Simulation summary

When a freestanding sheet of HfTiSSe3 in Pm, monoclinic (1 monolayer) is calculated with LDA (remark: doubtful: it includes the strain energy of another functional's geometry), the ΔHf is -1.23 eV per atom.